Computed values

The point defect Cr_Ge in thortveitite-type Ge2O7Sc2 (on 1 of 6 sublattice sites) was studied in HSE, where its substitution energy E_sub equals -0.34 eV. A neutral Si vacancy (site 2 of 3) in Ca2Pt3NiSi4 [P-4m2] (30-atom cell, from the pure elements) was studied in HSE (remark: doubtful: it includes the strain energy of another functional's geometry), where its formation energy E_f equals 1.40 eV. Br3CsMn [P6_3/mmc, hexagonal] was studied in WC (remark: not the ground state), where its ΔE_f equals -1.53 eV atom⁻¹. The point defect Cl_Se (site 2 of 2) in CrNaSe2 [R3m, rhombohedral] (on 1 of 14 sublattice sites) was studied in r²SCAN, where its lattice parameter a equals 3.757 Å, its c equals 20.68 Å, its average distance from the dopant site to its 3 nearest neighbors equals 2.727 Å and its change in cell volume per atom equals 0.406 %.